Simulation summary

compound, space group, method, result
Ba2YTaO6, I4/m, the RPA on formation and cohesion (on r2SCAN's orbitals), atomisation energy per atom within the random phase approximation (RPA) 6.56 eV atom⁻¹; random-phase-approximation (RPA) formation energy -3.49 eV atom⁻¹
Ca2P2S6, P21/c, the RPA on formation and cohesion (on r2SCAN's orbitals), atomisation energy per atom within the random phase approximation (RPA) 3.86 eV atom⁻¹; random-phase-approximation (RPA) formation energy -1.24 eV atom⁻¹
BaAl4Se7, Pc, the RPA on formation and cohesion (on r2SCAN's orbitals), atomisation energy per atom within the random phase approximation (RPA) 3.96 eV atom⁻¹; random-phase-approximation (RPA) formation energy -1.36 eV atom⁻¹
Ba2Sr(CO3)3, P63mc, the RPA on formation and cohesion (on r2SCAN's orbitals), atomisation energy per atom within the random phase approximation (RPA) 5.66 eV atom⁻¹; random-phase-approximation (RPA) formation energy -2.43 eV atom⁻¹
Ca3GeN3, R-3, the RPA on formation and cohesion (on r2SCAN's orbitals), atomisation energy per atom within the random phase approximation (RPA) 4.15 eV atom⁻¹; random-phase-approximation (RPA) formation energy -0.89 eV atom⁻¹
Hf3ZrO, Cm, the RPA on formation and cohesion (on r2SCAN's orbitals), atomisation energy per atom within the random phase approximation (RPA) 6.60 eV atom⁻¹
SrAl2Se4, Cccm, the RPA on formation and cohesion (on r2SCAN's orbitals), atomisation energy per atom within the random phase approximation (RPA) 4.02 eV atom⁻¹; random-phase-approximation (RPA) formation energy -1.53 eV atom⁻¹
SrCaGe, Pnma, the RPA on formation and cohesion (on r2SCAN's orbitals), atomisation energy per atom within the random phase approximation (RPA) 2.98 eV atom⁻¹; random-phase-approximation (RPA) formation energy -0.67 eV atom⁻¹
Zr3S4, Cmmm, the RPA on formation and cohesion (on r2SCAN's orbitals), atomisation energy per atom within the random phase approximation (RPA) 5.87 eV atom⁻¹
ZnHfN2, P3m1, the RPA on formation and cohesion (on r2SCAN's orbitals), atomisation energy per atom within the random phase approximation (RPA) 5.35 eV atom⁻¹; random-phase-approximation (RPA) formation energy -1.10 eV atom⁻¹
Ba3CaP2Cl2, Cm, the RPA on formation and cohesion (on r2SCAN's orbitals), atomisation energy per atom within the random phase approximation (RPA) 3.88 eV atom⁻¹; random-phase-approximation (RPA) formation energy -1.89 eV atom⁻¹
hexagonal MnNiGe, P63/mmc, the RPA on formation and cohesion (on r2SCAN's orbitals), atomisation energy per atom within the random phase approximation (RPA) 3.83 eV atom⁻¹